crystal & symmetry & case & functional & remark & length of each of the 3 shortest Re–Si contacts, counting neighbors of Re and of its unrelaxed position [Å] & Re–Si bond-stretching force constant k (3 closest Si among the neighbours of Re and of its original site) [eV/Å²] & length of each of the 3 shortest Re–C contacts, counting neighbors of Re and of its unrelaxed position [Å] & Re–C bond-stretching force constant k (3 closest C among the neighbours of Re and of its original site) [eV/Å²] & d(Re–Si) for the 4th closest Si atom among the neighbours of Re and of its initial site [Å] & stretching constant k(Re–Si) for the 4th nearest Si among atoms neighboring Re or its starting site [eV/Å²] \\
\hline
3C-SiC & F-43m & Re on C's site, charge +1, 2 unpaired electrons, Re relaxed off the site & DFT (PBEsol) & from a small supercell, whose images affect the defect strongly & 2.22 & 19.0 & 2.32 & 4.8 & 2.67 & 0.9 \\